Calculated properties

| Crystal | Symmetry | Theory | Result | experimental value |
|---|---|---|---|---|
| Ti2Al3 | P4/m | DFT (r2SCAN) | formation energy -0.46 eV/atom | - |
| V2MgSe4 | I4_1/amd | DFT (r2SCAN) | volume 22.4 Å³/atom | - |
| RuCoRe2 | Pmm2 | DFT (r2SCAN) | shear modulus 187 GPa; Young's modulus 472 GPa | - |
| Bi2PbSe4 | R-3m | hybrid DFT (HSE06) | theoretical band gap 0.90 eV | band gap = 0.32 eV |